Computed values

When trigonal Pd<sub>4</sub>CuIn<sub>5</sub> [P3m1] (on the lattice of Ag4CuIn5) is calculated with r²SCAN (remark: doubtful: a control may not isolate what it is meant to, or may not be quite as described), the mean nearest-neighbour (NN) spacing is 2.746 angstrom and the ⟨d⟩ from the Pd site to its 12 NNs is 2.985 angstrom.

When orthorhombic Cd<sub>3</sub>In<sub>2</sub>Al [Cmmm] (-3.6% biaxial strain in the (001) plane, other dimensions held) is calculated with r²SCAN, the mean nearest-neighbour (NN) spacing is 2.910 angstrom, the minimum first-shell distance around In is 3.044 angstrom and the distance from In to its farthest first-shell neighbor is 3.573 angstrom.

We ran r²SCAN on cubic Ti<sub>3</sub>Sn [Pm-3m] (+2.25% shear strain between [110] and [001]) and found that its mean nearest-neighbour (NN) spacing is 2.914 angstrom, its minimum first-shell distance around Ti is 2.914 angstrom and its distance from Ti to its farthest first-shell neighbor is 2.961 angstrom.

When monoclinic Cs<sub>6</sub>RbKHg<sub>4</sub>P<sub>4</sub> [Cm] (on the lattice of Cs6RbKAu4P4) is calculated with GGA-PBEsol, the mean nearest-neighbour (NN) spacing is 2.962 angstrom and the ⟨d⟩ from the Hg site to its 2 NNs is 2.621 angstrom.

We ran r²SCAN on LaFe [Cmcm] (on the lattice of LaPd) and found that its mean nearest-neighbour (NN) spacing is 2.723 angstrom and its ⟨d⟩ from the Fe site to its 9 NNs is 3.031 angstrom.

We ran r²SCAN on Hf4C2AsS [P-6m2] (+1% uniaxial strain along [0001], other dimensions held) and found that its mean nearest-neighbour (NN) spacing is 2.406 angstrom, its minimum first-shell distance around C is 2.297 angstrom and its distance from C to its farthest first-shell neighbor is 2.322 angstrom.

We ran GGA-PBEsol on tetragonal Yb<sub>2</sub>PdAuSb<sub>2</sub> [P-4m2] (remark: doubtful) and found that its mean nearest-neighbour (NN) spacing is 2.831 angstrom.

When monoclinic Y<sub>6</sub>Sb<sub>5</sub>S [C2/m] (on the lattice of Y6As5S) is calculated with r²SCAN, the mean nearest-neighbour (NN) spacing is 2.829 angstrom and the ⟨d⟩ from the Sb site to its 6 NNs is 2.913 angstrom.